With r2SCAN+rVV10, we obtain for La2 Mg1 O4 [Cmce] a mean atomic volume of 13.6 Å³ per atom.
With HSE, we obtain for Mg2 O4 Sn1 [Cmmm] a calculated direct band gap of 5.20 eV, a crystal density of 4.73 g cm⁻³ and an E_hull (compound itself excluded from the hull) of 123 meV per atom. Measurements on Mg2 O4 Sn1 (Fd-3m) find a density of 4.74 g/cm³.
Calculations on K1 Pt1 Tl1 [Pnma] with isotropic Eliashberg theory in r2SCAN yield a r2SCAN-based critical temperature within the isotropic Migdal–Eliashberg formalism of 0.0 K.
Calculations on Nb4 Ta1 Te4 [P-1] with r²SCAN yield an E_form of -0.44 eV/atom.
With r2SCAN+rVV10, we obtain for Ba1 Mg1 Te2 [Pmc21] a net magnetic moment μ of 0.00 μB/atom.
Calculations on Li2 Mo1 N4 Sr2 [P-1] (gap: HSE06, wavelength: 589, thickness: 500) with GGA-PBEsol yield a calculated E_P at the smallest direct gap of 0.07 eV.
Calculations on O11 S4 [P1] (gap: G0W0) with the Bethe-Salpeter equation (on r2SCAN's bands) yield a BSE-calculated electron–hole binding energy of the lowest-lying spin-singlet exciton of 2.954 eV, a first bright exciton energy above S_1 of 0.000 meV, a total oscillator strength of the first bright excitonic transition of 0.70 per nm³, a first bright exciton's oscillator strength in its most strongly absorbed polarisation of 2.1 per nm³ and a ΔE_ST of 1095.0 meV.
With r²SCAN, we obtain for K4Al3Si3O12Cl sodalite a net magnetic moment μ of 0.00 μB/atom.
With r²SCAN, we obtain for SrPt2Al2 [I4/mmm] an E_form of -1.07 eV/atom.
Calculations on Br2ClF [P21/m] with r2SCAN+rVV10 yield a net magnetic moment μ of 0.00 μB/atom.
Calculations on K1 Sc1 Te2 [R-3m] with r²SCAN yield an electronic dielectric constant of 7.11.
With scattering in proportion to the density of states in r2SCAN with spin-orbit coupling, we obtain for α-PdCl2 [Pnnm] (temperature: 600, doping: 21) a thermopower at 600 K for electron doping of 10²¹ cm⁻³ in the DOS scattering model of -72 uV/K and a Seebeck coefficient at 600 K and a hole concentration of 10²¹ cm⁻³ with a scattering rate proportional to the density of states of 168 uV/K.